Simulation summary

According to r2SCAN on HSE06 geometries, Ge on Al's site next to Zn on Al's site in α-Al2O3 [R-3c] (charge +1, spin 1/2, about C1 symmetry, nucleus: Zn with 6 O at 1.92 to 2.18 Å, part of the defect, 2.08 Å from the atom with the most spin) (remark: the isotropic part lacks core polarization) has an isotropic hyperfine coupling constant of ⁶⁷Zn of -50.1 MHz and an axial hyperfine parameter b(⁶⁷Zn) (where A∥ = a + 2b) of -18.5 MHz.
At the r2SCAN on HSE06 geometries level, the Zn-H pair (Zn_Ga–H_i) in gallium phosphide (GaP) (charge -1, spin 1/2, about Cs symmetry, nucleus: Zn with 4 P at 2.33 to 2.42 Å and 1 H at 2.44 Å, part of the defect, 3.89 Å from the atom with the most spin) (remark: this charge is never the stable one; the isotropic part lacks core polarization) shows an isotropic hyperfine coupling constant of ⁶⁷Zn of 37.9 MHz and an axial hyperfine parameter b(⁶⁷Zn) (where A∥ = a + 2b) of 2.19 MHz.